OFR2 gives CaYCuAg (No. 216) a volume of 22.0 Å³/atom. GGA-PBEsol gives In2AlGaS4 (Cm) (+1% biaxial strain in the (010) plane) a volume of 23.4 Å³/atom. PET-OMat-S (machine-learned potential) predicts that ScAgCr2O8 (No. 119) (external pressure of 5 GPa) has a volume of 12.2 Å³/atom. rVV10 predicts that Mg2MoWSe8 (No. 5) has a volume of 25.3 Å³/atom.